DFT results

tetragonal SrTiO3 in I4/mcm, tetragonal, vacancy on the Ti sublattice, charge -3, spin 1/2, about C1 symmetry, nucleus: Sr with 12 O at 2.60 to 3.05 Å, 3.05 Å from the atom with the most spin, mean of 2 alike by DD-PBE0 on HSE06 geometries (remark: this charge is never the stable one; some of the distortion may be the host's own) → quadrupole coupling eQVzz/h of ⁸⁷Sr 18.5 MHz, net spin on the atom (in its Voronoi cell) 0.000 electrons
wurtzite GaN in P63mc, interstitial N, charge +1, spin 1, about Cs symmetry, nucleus: Ga with 4 N at 1.96 Å, 2.91 Å from the atom with the most spin by PBEsol on HSE06 geometries → quadrupole coupling eQVzz/h of ⁶⁹Ga 2.36 MHz, net spin on the atom (in its Voronoi cell) 0.004 electrons
the reaction Al(C2H5)3Cl* + Ti(CH3)Cl2* → Al(C2H5)2Cl* + Ti(C2H5)(CH3)Cl2* on Al-terminated Al3Ti(110) by r2SCAN+rVV10//rev-vdW-DF2 (remark: this method puts whole depositions too far uphill; may include the slab's own magnetism) → reaction energy (each species adsorbed separately) -0.55 eV
CH2CCCCH2* on ScSi(010) (Sc/Si termination, cell with c < a < b) by RPBE//rev-vdW-DF2 (remark: the same calculation in rev-vdW-DF2 missed its lab check) → adsorption energy (negative if bound) -2.21 eV, formation energy (against CH4(g) and H2(g)) 7.20 eV
HfCp2Cl2 adsorbed on Si(100)-(2×1), with one OH and one H on each dimer, and every OH on the same side of the row, 0.85 intact molecules per nm² by r2SCAN+rVV10 → shortest hydrogen bond (O-H···Cl, from the surface's H to the acceptor) 2.18 Å, largest change in Hf-Cl bond length on adsorption 0.064 Å, largest change in Hf-C bond length on adsorption -0.014 Å
aqueous-phase [NbOCl2(OH)(H2O)2], singlet with a distorted octahedral ligand arrangement by ωB97M-V/SMD//B3LYP-D4 with no outer waters → HOMO energy -10.750 eV, LUMO energy (may be a diffuse state) -0.251 eV, continuum solvation energy -122.1 kJ/mol, dipole moment 12.23 D
scandium and vanadium co-doped tetragonal-phase ZrO2 (P42/nmc), at 9.38% and 9.38% of cation sites, respectively, zero stress, one Zr26Sc3V3O64 special quasirandom structure (SQS) by r2SCAN+rVV10 → density 5.716 g/cm³
Ga-for-Se substitution in a freestanding 2H-phase MoSe2 monolayer by HSE06 hybrid DFT (remark: not checked against measurements) → formation energy when neutral (from solid Ga and solid Se) 3.06 eV
amorphous In-Ga-Zn oxide (In:Ga:Zn = 1:3:6), O atom (of a hydroxyl; neighbours Zn at 1.92 Å (which has 4 O), Zn at 2.05 Å (3 O); H at 0.982 Å; 0.98 Å from the defect) at interstitial H (charge -1; as a hydroxyl; nearest metals Zn at 2.5 Å, Zn at 2.5 Å, Zn at 2.6 Å, Zn at 2.8 Å and Zn at 3.0 Å) by r2SCAN ΔSCF (remark: a learned potential made the glass; it may ionize in a larger cell; metals trap two of the electrons, and in HSE06 such forms are almost never as stable as charge +1; without the cell's charged background, about 0.2 eV higher per unit of positive charge) → core-level O 1s binding-energy shift (relative to its element's mean in the defect-free film) -0.05 eV
one Pt atom on free-standing graphene with a four-atom vacancy (one C plus its three nearest neighbours removed) whose 6 rim atoms each carry one H by r2SCAN+rVV10 (remark: not checked against measurements; an electronic state is unsure; leaving the opening costs more) → barrier to pass through the sheet from where it lands 0.91 eV
Nb(CH2)(a) → Nb(a) + CH2(a) on the NbSi2(10-12) surface terminated by Si by r2SCAN+rVV10//rev-vdW-DF2 (remark: the same calculation in rev-vdW-DF2 missed its lab check) → activation barrier from the adsorbed reactant 0.87 eV
gas-phase ligand-exchange intermediate (reactants ZrF4 + Al(CH3)3, products Zr(CH3)F3 + Al(CH3)2F), on the singlet surface, new bonds made with the old ones still present by ωB97X-D3(BJ) → entropy at 298 K and 1 bar relative to the separated reactants -172.8 J/(mol K), Zr-Al distance (additional bond between the two reactants) 2.72 Å, Zr-Al Mayer bond order (additional bond between the two reactants) 0.14, Zr-C distance (additional bond between the two reactants) 2.62 Å, Zr-C Mayer bond order (additional bond between the two reactants) 0.33, total Hirshfeld charge on the first reactant's atoms -0.19 e
a-InGaZnO4, In atom (bonded to 5 O at 2.10 to 2.27 Å), pristine, quenched model 3 by r2SCAN with semicore states (remark: such values missed their lab check, which had only other elements; a learned potential made the glass) → quadrupole coupling C_Q of ¹¹⁵In 117 MHz
cubic Al in Fm-3m, cubic, O interstitial at the (111) CTB by r2SCAN (VASP) → Bader charge of O (on the lowest site in the fault) -1.9 e, shortest O-Al distance (on the lowest site in the fault) 1.865 Å, Bader charge of O (far from the fault) -1.9 e, shortest O-Al distance (far from the fault) 1.864 Å, relaxation volume (far from the fault) 9.4 Å³
a free-standing (111) film of 2 cation layers cut from monoclinic (P21/c) HfO2, with 4 × (O replaced by 2 F) on each face per 49 Å² cell by HSE06 on r2SCAN+rVV10 geometries (remark: not checked against measurements; it may have no barrier to the lower form; only metastable; the k-mesh can miss a band edge) → electron affinity (from the bulk band edge, mean of both faces) 5.38 eV
(110) face of bare tungsten, ordered monolayer of the phosphonic acid C2H7O3P (R-PO(OH)2 → RPO3H* + ½ H2, R = ethyl), 1-molecule cell, 3.54 molecules/nm² by optB88-vdW on rev-vdW-DF2 geometries (remark: not checked against measurements; noisy by about 0.05 eV) → work function of the uncoated surface 5.05 eV
aqueous-phase [Cu(H3SiO4)2(H2O)4], octahedral, doublet, ligand bound by 2 O, protonated at O ×6; ligand, in any protonation state: silicate by B3LYP-D4/C-PCM with no outer waters → highest harmonic wavenumber 3846 cm-1
vapor-phase elimination of atomic H from CH3Cl to give CH2Cl by CCSD(T)//ωB97X-D3(BJ) (remark: not checked against measurements) → bond dissociation energy at 0 K 4.21 eV
Al-terminated θ-CuAl2(100) with 15.6 O atoms per nm², deposited at random and annealed, 2 samples averaged, outermost atomic plane 1.09 Å from the next (Al) plane at cleavage, simulation cell area 115 Å² by r2SCAN meta-GGA (remark: not checked against measurements; the bare face reconstructs in this cell) → fraction of reflected electrons that keep their in-plane wavevector 0.50, fraction of electrons reflected into another band 0.43
a-In–Ga–Zn–O with cation ratio In:Ga:Zn = 4:1:1, O atom (bonded to 3 In; to 4 In without the defect; 3.25 Å from the defect) at an O vacancy holding two H (charge +2; as one H on metal and a hydroxyl; the missing O was bonded to 4 In; nearest metals In at 2.1 Å, In at 2.2 Å, In at 2.3 Å, In at 2.7 Å and In at 3.6 Å) by LAK on r2SCAN geometries (remark: such values missed their lab check; a learned potential made the glass; includes a lasting rearrangement of the glass) → quadrupole coupling C_Q of ¹⁷O 4.13 MHz
gaseous NiCpF⁺, doublet, cation of: (cyclopentadienyl)fluoronickel by r2SCAN-D4//ωB97X-D3(BJ) → electronic energy of the quartet relative to the doublet 0.68 eV
a-In–Ga–Zn–O with cation ratio In:Ga:Zn = 2:1:2, O atom (bonded to 1 In, 1 Ga and 1 Zn; 3.85 Å from the defect) at interstitial H (charge -1; as a hydroxyl; nearest metals Ga at 2.3 Å, In at 2.4 Å, Zn at 2.7 Å, In at 2.7 Å and Zn at 2.8 Å) by r2SCAN meta-GGA (remark: such values missed their lab check; a learned potential made the glass; it may ionize in a larger cell; metals trap two of the electrons, and in HSE06 such forms are almost never as stable as charge +1) → quadrupole coupling C_Q of ¹⁷O 4.66 MHz, field-gradient asymmetry η 0.28
OSG (SiCOH) with two methyl groups per three Si atoms (modeled as Si27C18O45H54), one N2 molecule, at the transition state in the bottleneck of one simulation cell, centered 1.83 Å from the nearest atom of the unperturbed glass, shortest contact N···H 2.52 Å by r2SCAN+rVV10 (remark: the glass is a bond-switching model; one of the path's saddles is unconfirmed, so the barrier may be too low; the top is approximate, as no saddle converged) → Bader charge of the molecule -0.02 e, bond length in the molecule 1.112 Å, largest displacement of an atom of the glass 0.97 Å, strain energy of the glass 0.27 eV
the gas-phase ion-pair formation e⁻ + SiH2(OSiH3) → SiH(OSiH3)⁺ + H⁻ + e⁻ by CCSD(T)//ωB97X-D3(BJ) (remark: not checked against measurements) → thermochemical threshold energy at 0 K 10.11 eV